Simulation summary

According to DFT-PBEsol, Li₂CrI₄ (C2/m, #12) (remark: doubtful: the gap is so narrow that the bands may be crossed or inverted) has a calculated band gap of 0.13 eV. According to PET-MAD-S 1.6 (machine-learned potential), Nb₁₁W (Immm, #71) has a softest optical mode frequency at q = 0 (negative if unstable) of 84.25 cm⁻¹. At the DFT-r2SCAN level, Pb7Bi2 (P-31m) (-2.4% biaxial strain in the (0001) plane, other dimensions held) shows a calculated band gap of 0.00 eV. At the DFT-r2SCAN level, ScI3 (P63/m) shows an atomic volume of 45.5 Å³/atom. According to HSE12, Zn₂Cd₃S₃Se₂ (Imm2, #44) has a calculated direct band gap of 2.303 eV. According to PET-OMat-S (machine-learned potential), La₂BiTe (Cmme, #67) (+1.5% biaxial strain in the (001) plane, other dimensions held) has a ΔE vs. the undeformed cell of 5.416 meV atom⁻¹ and a direction-averaged in-plane stress σ_ip (positive for tension) of 1.602 GPa. At the DFT-PBEsol level, Ge5Si4C (Imm2) (-0.5% biaxial strain in the (001) plane) shows a DOS within ~0.2 eV of E_F of 0.126 states/eV per atom, a ΔE vs. the undeformed cell of 0.479 meV atom⁻¹ and a direction-averaged in-plane stress σ_ip (positive for tension) of -0.810 GPa. At the PET-OMAD-S (machine-learned potential) level, Ca4Cu8SnGeAs6 (I-42m) shows an elastic constant C44 of 30.33 GPa, a Poisson's ratio from the Hill-averaged bulk and shear moduli of 0.326, a longitudinal sound velocity v_l (polycrystalline) of 4.481 km/s, a polycrystalline transverse sound velocity of 2.276 km/s and a Debye temperature (elastic) of 292.3 K. According to LAK, CSe2 (P42/mnm) (remark: doubtful) has a hole effective mass m_h* harmonically averaged over directions of 0.872 m_0. According to PET-OMat-S (machine-learned potential), ZrCu₄Cd (F4̄3m, #216) (on the lattice of ZrCu4Zn) has a longitudinal sound velocity v_l (polycrystalline) of 5.180 km/s, a polycrystalline transverse sound velocity of 2.712 km/s and a Debye temperature (elastic) of 375.8 K. At the DFT-HSE06 level, La4Y2Ge3Se3 (Cm) (remark: doubtful: it includes the strain energy of another functional's geometry) shows an energy difference ΔE with respect to the C2/m ordered configuration of -3.850 meV atom⁻¹. According to DFT-PBEsol, TiVCSi (P3̄m1, #164) (-2.4% uniaxial strain along [0001]) has a calculated band gap of 0.00 eV.